Simulation summary

formula & case & functional & remark & ¹⁷O C_Q [MHz] \\
\hline
amorphous-phase InGaZnO₄ & O atom (bonded to 1 Ga and 2 Zn; 2.77 Å from the defect) at an O vacancy holding one H (charge -1; as H on metal; the missing O was bonded to 1 In, 1 Ga and 2 Zn; nearest metals Zn at 1.9 Å, Zn at 2.1 Å, In at 2.7 Å, Ga at 2.7 Å and Zn at 3.1 Å) & LAK on r2SCAN geometries & such values missed their lab check; a learned potential made the glass; metals trap two of the electrons, and in HSE06 such forms are almost never as stable as charge +1 & 4.30 \\